First-principles data

Within r²SCAN, Nb at the Si position (Nb_Si) in zinc-blende Si0.5Ge0.5 (an ordered alloy, net spin 1 μB at charge 0 and 2 μB at charge -1) (remark: this method missed its lab check) is found to have a transition level above valence band (0/-1) of 0.25 eV and a transition level below conduction band (0/-1) of 0.53 eV.
Sn at the Cd position (Sn_Cd) in wurtzite CdS (#186) was studied in DD-RSH-CAM (remark: a charge may not be stable), where its transition level above valence band (+2/+1) equals 1.91 eV, its transition level below conduction band (+2/+1) equals 0.90 eV, its transition level above valence band (+1/0) equals 1.99 eV and its transition level below conduction band (+1/0) equals 0.82 eV.
Within r²SCAN with HSE06 band edges + a hydrogenic model with r²SCAN's band mass, Te at the As position (Te_As) in GaAs (remark: spin-orbit coupling matters here, and is left out; this method missed its lab check) is found to have a transition level above valence band (+1/0) of 1.35 eV and a transition level below conduction band (+1/0) of 0.01 eV. Experiment gives GaAs (F-43m) a defect level below the conduction band of 5.8 meV (for Te, donor, As site) and a defect level below the conduction band of 0.00589 eV (for Te, donor).
C at the O position (C_O) in hafnon (HfSiO4) was studied in HSE (remark: the host's gap may be too narrow), where its transition level above valence band (+4/0) equals 2.80 eV, its transition level below conduction band (+4/0) equals 4.42 eV, its transition level above valence band (0/-1) equals 3.58 eV, its transition level below conduction band (0/-1) equals 3.63 eV, its transition level above valence band (-1/-2) equals 4.70 eV and its transition level below conduction band (-1/-2) equals 2.51 eV.